## β-Si3N4(0001) with surface densities of 6.0 nm⁻² for NH2 and 6.0 nm⁻² for NH, band of the C-H stretch of CH3 bonded to N (one mode per cell) at the reacting site after the step N-Hf(NH2)(NEtMe)2* + NH3 → N-Hf(NH2)2(NEtMe)* + HNEtMe (earlier: Hf(NEtMe)4 binds at N-H and loses NEtMe as HNEtMe, then NH3 replaces the grafted group's NEtMe with NH2, releasing HNEtMe), supercell cross-section 1.5 nm²
r2SCAN+rVV10 results
remark: such values missed their lab check in r2SCAN+rVV10; the product may have lower forms
harmonic vibrational frequency: 2957 cm^-1
anharmonic vibrational frequency in the Morse approximation: 2828 cm^-1
harmonic wavenumber ν̃ of the deuterated analogue (D instead of H): 2185 cm^-1

## α-cristobalite SiO2(101) surface with 4.9 single silanol groups per nm², band of the Hf-O stretch of OH bonded to Hf (mixed with the motion of the slab's own bonds; the highest in wavenumber of 3 such; one mode per cell) at the reacting site before the step Hf-O-H* + ZnEt2 → Hf-O-ZnEt* + C2H6 (earlier: HfCl4 binds at O-H and loses Cl as HCl, then H2O replaces the grafted group's Cl with OH, releasing HCl (three times)), supercell cross-section 1.6 nm²
rev-vdW-DF2 results
remark: such values missed their lab check in r2SCAN+rVV10; less sure, as it couples to atoms that were held
harmonic vibrational frequency: 685 cm^-1

## (-111) facet of monoclinic HfO2 hydroxylated to 2.3 terminal and 2.3 bridging OH sites per nm², gain peak (mostly the antisymmetric C-H stretch of CH3 bonded to C; the lower in wavenumber of 2 such) in the infrared difference spectrum (after less before, reacting groups only, field normal to the surface, 20 cm-1 line width) of the step O-H* + AlEt3 → O-AlEt2* + C2H6, supercell cross-section 1.3 nm²
r2SCAN+rVV10 results
remark: such values missed their lab check in r2SCAN+rVV10; the product may have lower forms
harmonic vibrational frequency: 3032 cm^-1